Calculated properties

According to AM05, Ba2CuTeO6 (C2/m, No. 12) (remark: without LO-TO splitting) has a highest phonon wavenumber at q = 0 (without LO–TO splitting) of 652 1/cm.